Compound; Case; Functional; Remark; Initial-state ΔBE(In 1s) vs. the In mean in the defect-free film [eV]; In 1s binding energy shift in the initial-state approximation, relative to the same atom without the defect [eV]
a-InGaZnO4 at a low density of 5.24 g/cm³; "In atom (bonded to 5 O; 3.74 Å from the defect) at an O vacancy holding one H (charge +1; as H on metal; the missing O was bonded to 1 In, 1 Ga and 1 Zn; nearest metals In at 2.1 Å, Zn at 2.4 Å, Ga at 3.3 Å, In at 3.5 Å and Zn at 3.7 Å)"; DFT (r2SCAN); "not checked against measurements; a learned potential made the glass; includes a lasting rearrangement of the glass; without the cell's charged background, about 0.2 eV higher per unit of positive charge; with the core hole its sign may differ"; -0.51; -0.23